Q: What does hybrid DFT (HSE06) give for Mn2RbCs2F7 [I4/mmm, no. 139]?
A: The calculated minimum direct energy gap is 5.37 eV.